First-principles data

- gamma-titanium monoaluminide (P4/mmm), -2.4% axial strain along [110] at fixed cross-section: GGA-PBE average DOS within approximately ±0.2 eV of the Fermi level 0.889 states/eV per atom, mean magnitude of the group velocity on the Fermi surface 3.757 10⁵ m/s
- ZrTaC2 (P4/mmm): GGA-PBEsol average DOS within approximately ±0.2 eV of the Fermi level 0.283 states/eV per atom, mean magnitude of the group velocity on the Fermi surface 7.530 10⁵ m/s, Drude plasma energy ħω_p averaged over directions 6.370 eV, ωp (basal plane) 6.282 eV, Drude plasma frequency for light polarized along c 6.542 eV, (ρλ)_avg over directions 9.782 10⁻¹⁶ Ω m²